compound	observed	theory	remark	result
Co₂AlSi₂(011̄1) on top of GaSb(100)	-	r²SCAN+rVV10	this method failed a lab check: work of separation	work of separation 1.73 J/m²
Ag₂ZnSiS₄(010) on top of Cu₂CdGeS₄(010)	-	r²SCAN+rVV10	-	work of separation 0.76 J/m²; shortest distance across 2.29 Å; interface dipole 0.42 eV
fcc Co(100) on top of LaPb₃(100)	-	r²SCAN+rVV10	-	work of separation 2.39 J/m²; shortest distance across 2.80 Å; contact potential 1.09 eV
PaN(100) on top of tetragonal HfO₂(001)	-	r²SCAN+rVV10	this method failed a lab check: work of separation	work of separation 2.03 J/m²
La₂Hf₂O₇(110) on top of ScAuSn(110)	-	r²SCAN+rVV10	-	work of separation 1.02 J/m²; shortest distance across 1.93 Å; interface dipole -1.35 eV
GdTaO₄(001) on top of triclinic HfZrO₄(001) [baddeleyite (001)]	-	r²SCAN+rVV10	-	work of separation 2.80 J/m²; shortest distance across 2.19 Å; interface dipole -0.19 eV
Pnna BiNbO4(010) on Pbam Bi2Al4O9(010)	-	r²SCAN+rVV10	-	work of separation 0.64 J/m²; shortest distance across 2.17 Å; interface dipole -0.40 eV
W(110) on B-ended HfB2(0001) (aluminium diboride structure)	-	r²SCAN+rVV10	-	work of separation 5.88 J/m²; work of adhesion (at most twice the metal's surface energy) 5.88 J/m²; contact angle 60 degrees; spacing 1.87 Å
C(110) (diamond structure) with a Rh(001) overlayer	Rh on C (graphite): work of adhesion 3.185 J/m² (2273 K, liquid metal, carbon-free melt, non-equilibrium contact)	r²SCAN+rVV10	this method failed its lab check	work of separation 5.22 J/m²; work of adhesion (at most twice the metal's surface energy) 5.22 J/m²; contact angle 46 degrees
CuInSe₂(101) on top of La₂O₂Te(103)	-	r²SCAN+rVV10	-	work of separation 0.57 J/m²; shortest distance across 2.14 Å; interface dipole 1.10 eV
F-43m ZnTe(110) on Fm-3m RaF2(110)	-	r²SCAN+rVV10	-	work of separation 0.64 J/m²; shortest distance across 2.02 Å; interface dipole 1.88 eV
I4/mmm TiAl3(001) on Im-3m V(100)	-	r²SCAN+rVV10	-	work of separation 3.67 J/m²; shortest distance across 2.48 Å; contact potential 0.59 eV
cubic LaAlO₃(110) on top of Si₃Ge(112) [diamond structure (110)]	-	r²SCAN+rVV10	-	work of separation 2.08 J/m²; shortest distance across 1.75 Å; interface dipole -2.57 eV
BaAgP(0001) on top of MoSe₂(0001)	-	r²SCAN+rVV10	-	work of separation 0.63 J/m²; shortest distance across 3.27 Å; interface dipole -2.40 eV
Cmcm ZrSi2(010) on Pm-3m Ti3InN(100)	-	r²SCAN+rVV10	-	work of separation 3.91 J/m²; shortest distance across 1.90 Å; contact potential 1.75 eV
W₅Si₃(110) on top of SrCl₂(110)	-	r²SCAN+rVV10	this method failed a lab check: work of separation	work of separation 0.93 J/m²